| Formula | Case | Method | Remark | Result |
|---|---|---|---|---|
| α-cristobalite SiO2(101) with 4.9 single silanols per nm² | O atom (in Cl3H2HfO3Ti; bonded to H, Hf and Ti) of the adsorbed product of the step Hf-O-H* + TiCl4 → Hf-O-TiCl3* + HCl (earlier: HfCl4 binds at O-H and loses Cl as HCl, then H2O replaces the grafted group's Cl with OH, releasing HCl (three times)), coverage 0.61 per nm² | r2SCAN ΔSCF on r2SCAN+rVV10 geometries | its lab check passed, but had no case like this; the product may have lower forms | O 1s BE (vs. E<sub>vac</sub> of the adsorbate-free surface, one-point calibration to experiment) 538.25 eV; O 1s binding energy shift relative to the substrate peak 0.28 eV; initial-state contribution to the O 1s core-level shift relative to the substrate peak 0.55 eV; final-state term of ΔE<sub>B</sub>(O 1s) relative to the substrate peak -0.27 eV |
| bare amorphous Al2O3 | surface O atom (bonded to 3 Al; 3.2 Å below the adsorbate-free surface's top heavy atom) beside reacted H2O (split into OH (on Al) and H (on O)), coverage 0.90 per nm² | HSE06 ΔSCF on r2SCAN+rVV10 geometries | one small patch, and a learned potential made the glass; other products may be lower | O 1s BE (vs. E<sub>vac</sub> of the adsorbate-free surface, one-point calibration to experiment) 537.03 eV; O 1s binding energy shift relative to the substrate peak 0.21 eV |
| amorphous HfO2 with 6.7 OH per nm² | surface O atom (bonded to H and Hf, and to Hf of the adsorbate; level with the adsorbate-free surface's top heavy atom; one of 2 alike) beside intact adsorbed HfBr4, coverage 0.84 per nm² | HSE06 ΔSCF on r2SCAN+rVV10 geometries | its lab check passed, but had no case like this; one small patch, and a learned potential made the glass | O 1s BE (vs. E<sub>vac</sub> of the adsorbate-free surface, one-point calibration to experiment) 536.53 eV; O 1s binding energy shift relative to the substrate peak 2.18 eV |